First-principles data

Crystal  Symmetry  Case  Functional  Remark  Vacuum work function [eV]
Au5Pd4Sc(001) surface  P-1, triclinic  18.2 Å film  GGA-PBEsol  -  4.98
La2Pd4P3  I-4m2  (100) surface, 8.3 Å film  GGA-PBEsol  -  4.01
AlCuIrNi  -  (110)-cut slab, about 8 Å thick  r²SCAN  -  4.92
Ca6Mg2O(111) surface  Fm-3m, cubic  17.5 Å film  HSE  -  3.41
anticotunnite dimagnesium silicide(010) surface  -  10.4 Å film  GGA-PBEsol  -  3.99
NiZn13(110) surface  C2/m, monoclinic  12.0 Å film  HSE  -  4.45
C2SbSc4Te(11-20) surface  P-6m2, hexagonal  5.2 Å film  r2SCAN+SOC  doubtful  3.78
AgPRuSr(100) surface  P4/nmm, tetragonal  7.9 Å film  DFT-LDA  -  4.05
AlHfPt(10-10) surface  P-62m, hexagonal  12.3 Å film  HSE  -  4.05
IrRu2Sc3(10-10) surface  P-3m1, trigonal  7.8 Å film  r²SCAN  -  3.70
TaW2Mo  Immm  (010) surface, 4.5 Å film  vdW-DF3-opt1  -  4.70
InIr4Sc5(110) surface  P4/mmm, tetragonal  4.4 Å film  GGA-PBEsol  -  3.68
Rh3Sn(10-10) surface  P6_3/mmc, hexagonal  14.5 Å film  r²SCAN  -  4.68
Y5CuGa4  P4/mmm  (101) surface, 6.8 Å film  HSE  -  3.51
silicon(II) sulfide  -  neutral S-on-Si antisite in a sheet, 48-atom cell  HSE  doubtful  6.07
YPt2Ga  -  (10-10) film, about 11 Å thick (on the ordered crystal's own axes)  WC  -  3.46
In2Se6Ta3(10-11) surface  R32, rhombohedral  10.1 Å film  DFT-LDA  -  4.26
Cr6Ta7  -  (10-11)-cut slab, about 8 Å thick  MS1  -  4.03
Hf2Se6Ta  R-3, rhombohedral  2D form, 4 layers  r2SCAN+D3(BJ)  -  5.00
ThN  -  (001) film, about 13 Å thick, with Ti for the outermost Th  GGA-PBEsol  -  3.60
AlAu2Ca2(100) surface  C2/c, monoclinic  4.9 Å film  r²SCAN  -  2.84
AsBaPd  -  (11-20)-cut slab, about 9 Å thick, with Co for the outermost Pd  r²SCAN  -  3.08
AcSbOSe2  P4/nmm  sheet, 2 layers  rVV10  -  5.29
GeTi(001) surface  Cmcm, orthorhombic  5.5 Å film  vdW-DF2  -  4.00
CsCl-type AgLa(110) surface  -  15.9 Å film  HSE  -  2.84
In2O8SnTe(100) surface  Cmmm, orthorhombic  10.0 Å film  r2SCAN+D3(BJ)-ATM  -  7.36
NbAu2Zn3  P4/mmm  (101) surface, 11.1 Å film  SOGGA  -  4.70
IrNi(001) surface  I4_1/amd, tetragonal  7.5 Å film  GGA-PBEsol  -  5.46
MnRhZr2(110) surface  P4/mmm, tetragonal  9.0 Å film  r²SCAN  doubtful  3.80
InSnY(11-20) surface  P3m1, trigonal  4.6 Å film  vdW-DF-cx  -  4.02
CrIr5(110) surface  P4/mmm, tetragonal  3.8 Å film  HSE  -  5.57
CaFeNiSi2  I-4m2  (100) surface, 9.7 Å film  WC  doubtful  3.71